{"compound": "step in which adsorbed CCHCHCHC and adsorbed O react to give adsorbed CCHCCHC and adsorbed OH on Ru(0001)", "method": "rev-vdW-DF2", "remark": "the barrier may be too low, as DFT didn't follow the whole path", "C-H bond length in the transition state (breaking bond) [Å]": 1.80, "H···O distance in the TS geometry (bond making) [Å]": 1.06, "imaginary frequency of the transition state (magnitude, rigid slab) [cm⁻¹]": 46, "q_ads(TS), net Bader charge [e]": -1.70, "ZPE(TS) − ZPE(reactant state) [eV]": -0.15}